PBEsol+SOC run on V2Ag3 (I4/mmm) finished: D(E) averaged from about 0.2 eV below to about 0.2 eV above E_F = 1.169 states/eV per atom
rVV10 run on 1T-TiS2 (P-3m1), +1.12% shear, axes [11-20] and [1-100] finished: D(E) averaged from about 0.2 eV below to about 0.2 eV above E_F = 0.146 states/eV per atom, E(ε) − E(0) = 0.401 meV per atom, stress in shear = 0.593 GPa
DFT-LDA run on YAg2Zn2 (I4/mmm) finished: D(E) averaged from about 0.2 eV below to about 0.2 eV above E_F = 0.536 states/eV per atom
optPBE-vdW run on Hf2Mn3Ir (R-3m) (remark: not the ground state) finished: D(E) averaged from about 0.2 eV below to about 0.2 eV above E_F = 0.999 states/eV per atom, spin polarisation in the vicinity of the Fermi level = 14.54 %, maximum spin magnetic moment on a single atom = 1.644 μ_B
DFT (r2SCAN) run on BaSrPdGa (R3m), under 4 GPa pressure finished: D(E) averaged from about 0.2 eV below to about 0.2 eV above E_F = 1.007 states/eV per atom, avg. Fermi velocity v_F = 3.084 10⁵ m/s
BEEF-vdW run on TiAlC2 (P4/mmm) finished: D(E) averaged from about 0.2 eV below to about 0.2 eV above E_F = 0.537 states/eV per atom, avg. Fermi velocity v_F = 4.238 10⁵ m/s
OFR2 run on BaAu2B2 (I4/mmm), lattice fixed to that of BaRh2B2 finished: D(E) averaged from about 0.2 eV below to about 0.2 eV above E_F = 0.362 states/eV per atom
DFT (PBEsol) run on Ti4ZrN4 (I4/m) finished: D(E) averaged from about 0.2 eV below to about 0.2 eV above E_F = 0.466 states/eV per atom